First-principles data

formula	symmetry	case	method	result
In2PSb	P3m1	-	PBE	lattice constant a 4.439 Å; lattice constant c 7.332 Å; density 5.073 g/cm³; mean distance to the nearest neighbour 2.662 Å
monoclinic ordered Hf0.5Zr0.5NbO4	P2/m	-0.8% uniaxial deformation along [001]	PBE	longest distance from Nb to its first shell of neighbours 2.187 Å; mean transverse strain 0.320 %